Calculated properties

amorphous InGaZnO4 generated with a cooling rate of 3 K/ps, O atom (bonded to 1 In, 1 Ga and 2 Zn; 3.90 Å from the defect) at interstitial H (charge -1; as H on metal; nearest metals Zn at 1.8 Å, In at 2.0 Å, In at 2.4 Å, Ga at 2.7 Å and Ga at 2.7 Å) by r²SCAN (remark: such values missed their lab check; a learned potential made the glass; usually not the lowest form at this charge) → ¹⁷O C_Q 1.83 MHz, quadrupolar asymmetry parameter η_Q 0.66